First-principles data

Calculations on the (001) facet of La3Bi2Te (Immm) (13.8 Å thick film) with HSE yield a workfunction of 3.35 eV.
With HSE, we obtain for the (100) facet of BaIrSnGe (P4/nmm) (8.4 Å thick film) a workfunction of 2.93 eV.
With AM05, we obtain for the (110) surface of MnPt3Cu (Cmcm) (7.6 Å film) (remark: not the ground state) a workfunction of 4.79 eV.
Calculations on the (110) facet of ScHfCu (I4mm) (11.1 Å thick film) with HSE yield a workfunction of 3.27 eV.
With r²SCAN+SOC, we obtain for the (101) facet of Mg5PdAg4 (P4/mmm) (12.7 Å thick film) a workfunction of 3.70 eV.
Calculations on the (001) facet of AgInBi (Immm) (5.9 Å thick film) with HISS yield a workfunction of 4.29 eV.
Calculations on the (001) facet of Ba2Mg2ScBi4 (C2/m) (21.6 Å thick film) with mBEEF yield a workfunction of 2.77 eV.
With HSE, we obtain for the (100) facet of CaZn2GaSi (I-4m2) (6.0 Å thick film) a workfunction of 3.90 eV.
Calculations on the (010) facet of Sr2PdAg (P2_1/m) (6.9 Å thick film) with GGA-PBEsol yield a workfunction of 2.96 eV.
With LDA, we obtain for the (110) facet of Nb2VMo (Fm-3m) (11.2 Å thick film) a workfunction of 4.79 eV.
With HISS, we obtain for the (110) facet of Heusler HfPd2Sn (Fm-3m) (11.5 Å thick film) a workfunction of 4.37 eV.
Calculations on the (001) surface of CaIrGa4 (Pmma) (13.8 Å film) with optB88-vdW yield a workfunction of 3.44 eV.